When a top Ni atom (originally bonded to 5 Cl) carrying 1 NMe2 (the surface has 1 Cl fewer) on NiCl2(10-14) surface (1.44 nm^2 surface supercell) is calculated with r2SCAN+rVV10, the net Bader charge on the Ni atom is 1.10 e, the total net charge on the ligands (Bader) is -0.39 e, the displacement of the Ni atom away from the surface is 0.18 Å, the d_min(Ni–surface) is 2.35 Å and the N_b(Ni–surface), remaining is 4.
When a C atom (in C5H5; bonded to H and 2 C, and to W of the surface; C-C 1.47 to 1.48 Å, C-surface W 2.37 Å; one of 2 alike) of the adsorbed product of the step RuCp2 → Ru(C5H5)* + C5H5* on clean W(110) surface (adsorbate coverage of 0.88 per nm²) is calculated with PBEsol ΔSCF on r2SCAN+rVV10 geometries (remark: not checked against measurements; the product may have lower forms), the binding-energy shift ΔE_B of the C 1s level from that of C bound to H, 2 C and Ru in gaseous Cp2Ru after addition of the adsorbate-free surface's work function φ is -0.98 eV.
When the gas-phase dissociative electron attachment e⁻ + Zr(SiMe3)Cl3 → ZrCl3⁻ + SiMe3 is calculated with ωB97M-V//ωB97X-D3(BJ) (remark: not checked against measurements; a ground state's spin is unsure), the thermochemical onset at 0 K is 1.01 eV.
When an In atom (neighbours O at 2.13, 2.17, 2.18, 2.19, 2.25 and 2.26 Å; nearest metal In at 2.99 Å; 2.72 Å from the defect) at interstitial H (charge +1; as a hydroxyl; nearest metals Zn at 2.5 Å, Zn at 2.6 Å, In at 2.7 Å, In at 2.8 Å and Ga at 2.9 Å) in amorphous oxide with a metal composition of In:Ga:Zn = 1:1:2 is calculated with HSE06 ΔSCF on r2SCAN geometries (remark: not checked against measurements; a learned potential made the glass; includes a lasting rearrangement of the glass; without the cell's charged background, about 0.2 eV higher per unit of positive charge), the In 3d XPS binding energy shift vs. the mean over In atoms in the defect-free film is 0.20 eV.